1. Ir<sub>2</sub>V [I4<sub>1</sub>/amd]: r2SCAN (remark: doubtful: it includes the strain energy of another functional's geometry) formation enthalpy -0.54 eV per atom